Simulation summary

HgCu2GeSeS2Te (Cm) by DFT (r2SCAN) -> mean Ge-site bond distance (CN = 4) 2.386 Å
Mg2GeO4 (I-42d) by DFT-PBEsol (remark: doubtful) -> mean Ge-site bond distance (CN = 4) 1.767 Å
Zn2Ba2Ge (C2/c), on the lattice of Ba2Zn2Sn by DFT (r2SCAN) (remark: doubtful: the cells may differ in a second way, such as a distortion that only some of them made, so their differences needn't come from the stated change) -> mean Ge-site bond distance (CN = 4) 2.731 Å
Li2BaGeSTeSe2 (Cm) by hybrid DFT (HSE06) -> mean Ge-site bond distance (CN = 4) 2.376 Å
ZnCu2GeSe3Te (Cm) by DFT-PBEsol -> mean Ge-site bond distance (CN = 4) 2.480 Å